Calculated properties

Compound	Space group	System	Method	Lattice constant a [angstrom]	Lattice parameter c [angstrom]	Mass per unit volume [g/cm3]	Average nearest-neighbor distance ⟨d_NN⟩ [angstrom]	Mean bond length between the Pd site and its 8 nearest neighbours [angstrom]
PdCoSi4	R-3m	at 10 GPa	r²SCAN	3.797	19.18	5.777	2.276	2.424